Computed values

With r2SCAN, we obtain for Pb3Fe2CrO8 in P21 a largest spin moment on one atom of 4.040 μB. With PBE, we obtain for Mg16Fe12Hg in Cm a largest spin moment on one atom of 2.290 μB. Calculations on calcite-type chromium(III) borate (moments aligned ferromagnetically) with MS2 yield a largest spin moment on one atom of 2.851 μB. With revTPSS, we obtain for HFeO2 in P-1, no. 2 a largest spin moment on one atom of 3.807 μB. When HFeO2 (α (goethite), Pnma) is measured, the ordered moment is 4 μB (for Fe). With PBE+U, we obtain for NaFeTlO3 in Fddd, no. 70 a largest spin moment on one atom of 4.220 μB. With PBE+U, we obtain for YCr2CdO6 in Pm, no. 6 a largest spin moment on one atom of 2.900 μB. Calculations on Ruddlesden-Popper Sr2MnO4 (+2% uniaxial deformation along [110]) with LAK yield a largest spin moment on one atom of 2.780 μB. Experiment gives unstrained Sr2MnO4 (K2NiF4 type, I4/mmm) an ordered moment of 2.42 μB (for Mn, along c, neutron diffraction). Calculations on TiMnO4 in Cmmm, no. 65 with rVV10 yield a largest spin moment on one atom of 2.647 μB.